compound; system; theory; shortest Ir-Mo distance from the solute [Å]; Bader charge of the Ir solute [e]; Voronoi volume of the Ir solute [Å³]
Ir at the Σ3 (112)[1-10] symmetric tilt grain boundary in bcc Mo; most stable site, one solute atom per 0.73 nm²; r2SCAN; 2.69; -1.37; 15.9